DFT results

1. Pa$_{3}$Ir$_{3}$Sb$_{4}$ (I-43d, cubic): r²SCAN+rVV10 total magnetic moment per atom 0.0 μB per atom